{"compound": "InGaZnO4:W (R3m, 25% substitution on the In site, [W] = 3.1×10²¹ cm⁻³)", "system": "periodically doped crystal, Ga and Zn segregated by layer, neutral dopants, cell held at the pristine r2SCAN size and shape, no spin-orbit interaction", "method": "LAK on r2SCAN geometries", "remark": "not checked against measurements; dopant states pin the Fermi level, so the carrier count is an estimate", "mean energy of the majority-spin W d level in the conduction band (above the valence band edge) [eV]": 2.58, "bottom of the majority-spin W d level in the conduction band (above the valence band edge) [eV]": 2.01, "top of the majority-spin W d level in the conduction band (above the valence band edge) [eV]": 2.83, "filling of the majority-spin W d level in the conduction band [%]": 95, "share on W of the majority-spin W d level in the conduction band [%]": 77}